Calculated properties

Task: estimate the DFT (LDA) result for rhombohedral perovskite lanthanum gallate (-0.75% strain applied along the [0001] axis).
Answer: theoretical minimum direct energy gap 3.375 eV
As measured, unstrained LaGaO3 (orthorhombic perovskite, Pnma) has a band gap of 4.4 eV.

Q: What does hybrid DFT (HSE06) give for MgZn7S6Se2 (P3m1)?
A: The theoretical minimum direct energy gap is 2.765 eV.

Q: What does DFT (PBE) give for Y2Al3BN6 (Cm)?
A: The theoretical minimum direct energy gap is 2.315 eV.

Task: estimate the DFT (PBE) result for NaScHf2O6 (Pmm2) (at a pressure of 4.5 GPa).
Answer: theoretical minimum direct energy gap 3.557 eV

Task: estimate the DFT (PBEsol) result for ZrSn3S8 (R-3m).
Answer: theoretical minimum direct energy gap 0.656 eV

Q: What does DFT (PBE) give for YSi2NbO8 (I-4) (-3.6% (001) biaxial strain, out-of-plane dimension fixed)?
A: The theoretical minimum direct energy gap is 3.023 eV.

Task: estimate the DFT (PBEsol) result for LiBiTi2O6 (R3) (biaxial ε∥ = +3%, (0001) plane).
Answer: theoretical minimum direct energy gap 2.740 eV

Task: estimate the HSE06@PBE result for GeSi3 (Cmcm).
Answer: theoretical minimum direct energy gap 1.122 eV